Simulation summary

At the PBEsol on rescaled r2SCAN geometries level, a freestanding [110]-oriented nanowire, 0.8 nm in diameter, of intermetallic IrAl (Pm-3m, #221) (16 atoms per repeat, as Al8Ir8) (remark: not checked against measurements) shows a per-atom excess energy E_exc vs. bulk (0 K) of 1.218 eV per atom and an excess energy per unit nominal surface area at 0 K of 2.93 J m-2. According to PBEsol on rescaled r2SCAN geometries, a freestanding [110]-oriented nanowire, 0.49 nm in diameter, of titanium nitride TiN (Fm-3m, #225) (6 atoms per repeat, as Ti3N3) (remark: not checked against measurements) has a per-atom excess energy E_exc vs. bulk (0 K) of 1.448 eV per atom and an excess energy per unit nominal surface area at 0 K of 3.05 J m-2. According to r²SCAN, a suspended (001)-oriented film, 0.43 nm in thickness, of titanium silicide TiSi2 (Fddd, #70) (with a the shortest axis and c the longest, 2 atomic layers) (remark: not checked against measurements) has a per-atom excess energy E_exc vs. bulk (0 K) of 0.782 eV per atom and an excess energy per unit nominal surface area at 0 K of 1.91 J m-2. At the RPBE on rescaled r2SCAN geometries level, a suspended (110)-oriented film, 0.61 nm in thickness, of intermetallic NiAl (Pm-3m, #221) (3 atomic layers) (remark: not checked against measurements) shows a per-atom excess energy E_exc vs. bulk (0 K) of 0.361 eV per atom and an excess energy per unit nominal surface area at 0 K of 1.44 J m-2. According to r²SCAN, a suspended (110)-oriented film, 3.11 nm in thickness, of intermetallic CuAl2 (I4/mcm, #140) (29 atomic layers, both faces Al-terminated and cut 1.35 Å above the next Al layer) (remark: not checked against measurements) has a per-atom excess energy E_exc vs. bulk (0 K, extra atoms vs. Al metal) of 0.065 eV per atom and a nominal-area surface energy γ (0 K, excess atoms at the chemical potential of bulk Al metal) of 1.12 J m-2. According to PBEsol on rescaled r2SCAN geometries, a free-standing 0.33 nm thick (100) film of TiSi (Pnma) (4 atomic layers, both faces Ti-terminated and cut 0.86 Å above the next Si layer) (remark: not checked against measurements) has a per-atom excess energy E_exc vs. bulk (0 K) of 1.431 eV per atom and an excess energy per unit nominal surface area at 0 K of 2.56 J m-2. According to r²SCAN, a freestanding [100]-oriented nanowire, 1.16 nm in diameter, of intermetallic RhAl (Pm-3m, #221) (24 atoms per repeat, as Al12Rh12) (remark: not checked against measurements) has a per-atom excess energy E_exc vs. bulk (0 K) of 0.670 eV per atom and an excess energy per unit nominal surface area at 0 K of 2.37 J m-2. According to r²SCAN, a suspended (0001)-oriented film, 2.41 nm in thickness, of tungsten carbide WC (P-6m2, #187) (17 atomic layers, both faces W-terminated) (remark: not checked against measurements) has a per-atom excess energy E_exc vs. bulk (0 K, extra atoms vs. W metal) of 0.192 eV per atom and a nominal-area surface energy γ (0 K, excess atoms at the chemical potential of bulk W metal) of 3.54 J m-2. According to PBEsol on rescaled r2SCAN geometries, a free-standing 0.46 nm diameter [100] nanowire of Ta (Im-3m) (3 atoms per repeat) (remark: not checked against measurements) has a per-atom excess energy E_exc vs. bulk (0 K) of 2.951 eV per atom and an excess energy per unit nominal surface area at 0 K of 3.03 J m-2. At the r²SCAN level, a suspended (100)-oriented film, 1.07 nm in thickness, of Cu (Fm-3m, #225) (6 atomic layers) (remark: not checked against measurements) shows a per-atom excess energy E_exc vs. bulk (0 K) of 0.227 eV per atom and an excess energy per unit nominal surface area at 0 K of 1.71 J m-2. According to PBEsol on rescaled r2SCAN geometries, a freestanding [110]-oriented nanowire, 0.49 nm in diameter, of intermetallic RuAl (Pm-3m, #221) (6 atoms per repeat, as Al3Ru3) (remark: not checked against measurements; partly reconstructed from the ideal cut) has a per-atom excess energy E_exc vs. bulk (0 K) of 2.056 eV per atom and an excess energy per unit nominal surface area at 0 K of 3.06 J m-2. According to RPBE on rescaled PBEsol geometries, a free-standing 2.4 nm thick (110) film of CoAl (Pm-3m) (12 atomic layers) (remark: not checked against measurements) has a per-atom excess energy E_exc vs. bulk (0 K) of 0.119 eV per atom and an excess energy per unit nominal surface area at 0 K of 1.96 J m-2.